Simulation summary

Q: What does DFT (r2SCAN) give for the (10-1) surface plane of barium zinc fluoride (P21/c)?
A: The surface formation energy is 0.4 J/m2.

Task: estimate the DFT (r2SCAN) result for the (110) surface plane of TaV3B6 (Amm2).
Answer: surface formation energy 2.8 J/m2

Q: What does DFT (r2SCAN) give for the (01-12) surface plane of La6BiS7 (R3)?
A: The surface formation energy is 0.7 J/m2.

Q: What does DFT (r2SCAN) give for the (12-1) surface plane of YSbO4 (C2/c)?
A: The surface formation energy is 1.0 J/m2.

Q: What does r2SCAN+rVV10 give for the (120) surface of LaC2 (Immm)?
A: The surface formation energy is 1.2 J/m2.

Q: What does DFT (r2SCAN) give for the (10-10) surface plane of wurtzite magnesium sulphide?
A: The surface formation energy is 0.6 J/m2.

Task: estimate the DFT (r2SCAN) result for the (221) surface of WMoTc2 (Fm-3m).
Answer: surface formation energy 3.0 J/m2

Task: estimate the DFT (r2SCAN) result for the (211) surface plane of TlAuGeTe3 (I422).
Answer: surface formation energy 0.2 J/m2